Calculated properties

Si vacancy with added 3 H near the interface of pseudomorphic Si0.5Ge0.5 on Si(001), 3.4 Å deep in Si, measured from interface 1 | DFT-r2SCAN (remark: one site in one model; not checked against measurements) | E_pass (vs. H2 molecules, EF at Si0.5Ge0.5 midgap, exothermic if negative): -1.89 eV
a Si vacancy with added H near the interface of HfSiO4 on Si(001), 3.1 Å into the Si from interface 1, the upper (001) face of Si against HfSiO4 | HISS (remark: one site in one model; includes a wider rearrangement of the stack; the defect moves or rebonds away from this site; not checked against measurements) | defect passivation energy with chemical potentials set by H2 molecules (Fermi energy at Si midgap, negative if exothermic): 0.38 eV